At the r²SCAN, from the Fermi surface level, Ba$_2$ZrNbO$_6$ (space group No. 225) shows a directionally averaged Drude plasma energy of 3.42 eV.

According to PBEsol, RuRhAl$_2$(210) surface (space group No. 225) has a workfunction of 4.41 eV.

According to r²SCAN, LaCrOS2 (space group Pnma) has a bulk modulus of 97 GPa.

According to Boltzmann transport at a constant relaxation time (r²SCAN's bands fitted to HSE06's, with spin-orbit coupling), Li$_2$LaScCd$_2$Sb$_4$ (space group No. 164) (temperature: 300, bands: hse06, doping: 20) has a p-type Seebeck coefficient S (CRTA, p = 10²⁰ cm⁻³, T = 300 K) of 61 μV/K, an inertial (conductivity) effective mass at room temperature with 10²⁰ holes/cm³ of 0.42 m_e, a Fermi surface complexity factor at room temperature for a hole concentration of 10²⁰ cm⁻³ of 1.1, a maximum p-type power factor at room temperature (τ = 10 fs) of 1.7 μW/(cm K²), a best-axis power factor S²σ at optimal hole doping at room temperature for a relaxation time of 10 fs of 2.9 μW/(cm K²) and a ratio of the maximum p-type power factor along the best axis to the worst-axis power factor at the same carrier concentration and 300 K of 1.3.

According to Ziman's formula (on r²SCAN's electron-phonon coupling, with PBEsol's spin-orbit correction), ThRhPd2 (space group P4/mmm) (spin-orbit: if heavy) has a r2SCAN phonon-limited temperature coefficient of resistivity α at room temperature with any correction for spin-orbit coupling of 0.348 % per K.

According to strained cells' levels (r²SCAN, without spin-orbit coupling), KBiTe2 (space group R-3m) (temperature: 600, bands: hse06, carriers: holes, doping: 19) has a DP constant for holes of 1.8 eV.

At the r²SCAN+rVV10 level, NaBiSe$_2$(21-34) surface (space group No. 166) shows a surface energy per unit area of 0.49 J m-2.

At the HSE06 level, Mg$_3$Sb$_2$ (magnesium antimonide) (space group No. 198) shows a computed E$_g$ (direct) of 2.15 eV.